{"compound": "monolayer of InSe atop a polar Ga2Te3 monolayer isostructural with α-In2Se3", "system": "1×1 on 1×1 cells, the polar layer strained to fit, as the polar layer's dipole switches from away from InSe to toward it", "method": "HSE06 on r²SCAN+rVV10 geometries", "remark": "not checked against measurements", "change in the site-averaged electrostatic potential difference (InSe minus polar layer) [V]": 0.908}
{"compound": "low-density a-InGaZnO4 (ρ = 5.24 g/cm³)", "system": "Zn atom (bonded to 4 O; 2.80 Å from the defect) at interstitial H (charge +1; as a hydroxyl; nearest metals Ga at 2.4 Å, Ga at 2.5 Å, Ga at 2.5 Å, Ga at 2.6 Å and Zn at 2.8 Å)", "method": "DFT (r2SCAN)", "remark": "such values missed their lab check; a learned potential made the glass", "⁶⁷Zn quadrupole coupling C_Q (eQV_zz/h) [MHz]": 49.1, "η (EFG)": 0.51}
{"compound": "the gas-phase dissociative ionization e⁻ + CHFClI → CHClI + F⁺ + 2 e⁻", "method": "B2GP-PLYP-D3(BJ)//ωB97X-D3(BJ)", "remark": "this method's mean absolute error is over its lab check's limit", "0 K thermochemical threshold energy [eV]": 21.81}
{"compound": "monoclinic hafnium dioxide", "system": "pair made of a tungsten-for-hafnium substitution and a carbon-for-oxygen substitution, charge -2, at a 4-fold site of O, C1 symmetry", "method": "RPBE at r²SCAN's lattice", "length of the defect's C-W bond [Å]": 1.999}
{"compound": "D023 Al3Zr(114) / 7 atomic planes of Ta-terminated rock-salt TaN(111) / D023 Al3Zr(114) junction", "system": "listed from the bottom up, matched at 1:7:1 surface cells, strained by up to 3.5%, each crystal's close-packed rows turned from the last one's by 26° then 26°, the two leads aligned", "method": "DFT (r2SCAN)", "remark": "an idealized interface", "Al3Zr/TaN interfacial spacing (Al3Zr underneath) [Å]": 2.39, "d_min(Al-N) between the bottom Al3Zr and the TaN [Å]": 3.50, "d_min(Al-Ta) between the bottom Al3Zr and the TaN [Å]": 2.64, "d_min(Zr-Ta) between the bottom Al3Zr and the TaN [Å]": 2.87}
{"compound": "rock-salt MgO supercell with 4 of its 16 Mg atoms replaced by Be", "system": "one quasi-random cell, (001) film at +2% biaxial strain, space group P1, pseudocubic axes a ≤ b", "method": "DFT (LDA)", "remark": "the same calculation in r2SCAN+rVV10 missed its lab check; r2SCAN+rVV10 missed a lab check of how strain shifts anatase's soft mode", "ω_soft (E ∥ a) [cm^-1]": 379, "frequency of the b-polarised soft phonon [cm^-1]": 379, "soft phonon frequency for polarization along c [cm^-1]": 525, "a-axis soft-mode contribution normalized to the a-axis ionic dielectric constant": 0.19, "relative weight of the soft mode in the phonon part of the permittivity (E ∥ b)": 0.14, "ratio of the soft-mode dielectric strength to the ionic permittivity along c": 0.08}
{"compound": "Zr2Al", "space_group": "I4/mcm", "system": "(101) top surface, current in that plane and perpendicular to [11-1], single crystal with fully diffuse surfaces", "method": "r²SCAN + a Boltzmann size-effect model", "remark": "not checked against measurements; its bulk resistivity comes from a calculation that missed its lab check", "thin-film resistivity at 295 K and 5 nm thickness [μΩ-cm]": 65.4, "thin-film resistivity at 295 K and 10 nm thickness [μΩ-cm]": 56.8, "thin-film resistivity at 295 K and 20 nm thickness [μΩ-cm]": 52.8}
{"compound": "Hf0.5Zr0.5O2:Ce (Pca2₁, Ce on 6.25% of cation sites)", "system": "(001) film at -3% biaxial strain, one quasi-random Hf15Zr15Ce2O64 cell, uniform polarization reversal with oxygen crossing the cation planes, through Pbcm", "method": "r²SCAN+rVV10", "average displacement of the anions with respect to the cations [Å]": 0.700, "average effective charge carried by an anion during switching [e]": -1.95}
{"compound": "bare Ru(0001) slab", "system": "reaction Ru(tmm)(CO)3 → C7H5O3Ru* + H* (by C-H scission; Ru(tmm)(CO)3 = tricarbonyl(trimethylenemethane)ruthenium) at a full inhibitor layer of 1,3-dimethylimidazol-2-ylidene (bound by IMe → C5H7N2* + ½ H2; 3.8 per nm²), 1.57 nm² cell, gas at 10 Pa", "method": "transition-state theory on rev-vdW-DF2//r²SCAN+rVV10", "remark": "not checked against measurements; from a constrained structure, not a true saddle; with estimated vibrations", "Arrhenius activation energy of the reaction from the adsorbed state at 250 °C [eV]": 4.11, "log10 of the rate constant from the adsorbed state in s⁻¹ at 250 °C": -27.2, "base-10 logarithm of the reactive sticking coefficient, 250 °C": -41.5}
{"compound": "boron-doped AlN, hexagonal BN-like polymorph with planarity enforced, 4.17% cation-site doping", "system": "clamped to the wurtzite phase's (0001) plane at -3% biaxial strain, one quasi-random Al46B2N48 cell", "method": "r²SCAN+rVV10", "volume per cation site [Å³]": 18.53, "c/a ratio": 1.601, "σ_∥ (mean in-plane stress, tensile positive) [GPa]": -52.1}
{"compound": "initially bare Al(111), after adsorbing 1.2 I per nm²", "system": "0.83 nm² cell", "method": "r²SCAN+rVV10", "remark": "from a provisional projection", "ICOHP(I-Al), mean for added I bonded to 2 Al [eV]": -2.28, "mean I-Al bond order (ICOBI) for added I bonded to 2 Al": 0.40}
{"compound": "gaseous Zn(NEt2)", "system": "name: (diethylamido)zinc", "method": "ωB97M-V//ωB97X-D3(BJ)", "proportion of N 2p character in the vertically ionised molecular orbital [%]": 76, "proportion of H 1s character in the vertically ionised molecular orbital [%]": 18, "r_rms (ionized orbital, vertical ionization) [Å]": 1.5}